DFT results

Crystal  Case  Theory  Remark  Result
clean Mo(110) slab  etch step SF6(g) → 4 F (each on 3 Mo) + SF2 (on 2 Mo) (SF6 breaking its S-F bond), 1.12 nm² cell  r2SCAN+rVV10  -  QTAIM charge of the reacting Mo atom in the transition state 0.06 e; QTAIM charge of the reacting S atom in the transition state 3.73 e; QTAIM charge of the reacting F atom in the transition state -0.67 e
W(110) (clean surface)  reaction MoCp2H2 → MoH(C5H5)2* + H* (MoCp2H2 = bis(cyclopentadienyl)dihydridomolybdenum) at a full inhibitor layer of (dimethylamino)trimethylsilane (bound by SiMe3(NMe2) → SiC5H14N* + ½ H2; 2.0 per nm²), 1.48 nm² cell  r2SCAN+rVV10  the inhibitors move aside, over an unknown barrier  Bader net atomic charge of the reacting Mo at the saddle point 0.93 e; Bader net atomic charge of the reacting H at the saddle point -0.44 e
bare α-MoO3(010)  ligand transfer O* + COF2 → O-COF* + F*, which hands F to a top Mo atom (originally bonded to 6 O), 1.29 nm² cell  r2SCAN+rVV10  the slab may be too thin  QTAIM charge of the reacting Mo atom in the transition state 2.84 e; QTAIM charge of the reacting O atom in the transition state -0.81 e; QTAIM charge of the reacting C atom in the transition state 2.30 e; QTAIM charge of the reacting F atom in the transition state -0.61 e
OH-terminated α-cristobalite SiO2(101), 4.9 single SiOH/nm²  reaction O-MoCl4* + H2 → O-MoHCl3* + HCl (co-reactant's ligand exchange; following O-H* + MoCl5 → O-MoCl4* + HCl; the grafted Mo is bonded to one O of the surface), 1.63 nm² cell  r2SCAN+rVV10  -  Bader net atomic charge on the reacting Mo atom, transition state 2.18 e; Bader net atomic charge on the reacting Cl atom, transition state -0.43 e
bare Pt(111)  reaction MoO2Cl2 → MoO2Cl* + Cl* at a full inhibitor layer of aniline (bound by aniline → aniline*; 1.8 per nm²), less one molecule per cell,, 1.67 nm² cell  r2SCAN+rVV10  -  Bader net atomic charge of the reacting Mo at the saddle point 2.21 e; Bader net atomic charge of the reacting Cl at the saddle point -0.45 e
AlN(0001), with NH2 on three in four of the top Al atoms and NH3 on the rest  reaction N-H* + Mo(MeCp)(CO)2(NO) → N-Mo(CO)2(NO)* + MeCpH (Mo(MeCp)(CO)2(NO) = dicarbonyl(methylcyclopentadienyl)(nitrosyl)molybdenum), 1.00 nm² cell  r2SCAN+rVV10  the polar slab has an unscreened field  Bader net atomic charge of the reacting Mo at the saddle point 1.60 e
bare Ru(0001)  reaction Mo(NtBu)2(NMe2)2 → Mo(NtBu)2(NMe2)* + NMe2* (Mo(NtBu)2(NMe2)2 = bis(tert-butylimido)bis(dimethylamido)molybdenum), 1.57 nm² cell  r2SCAN+rVV10  the saddle covers only part of the step; the saddle may be that of another motion  Bader net atomic charge of the reacting Mo at the saddle point 1.71 e; Bader net atomic charge of the reacting N at the saddle point -1.06 e
Cu(111) (clean surface)  reaction MoOCl4 → MoOCl3* + Cl*, 0.88 nm² cell  r2SCAN+rVV10  -  Bader net atomic charge of the reacting Mo at the saddle point 1.86 e; Bader net atomic charge of the reacting Cl at the saddle point -0.56 e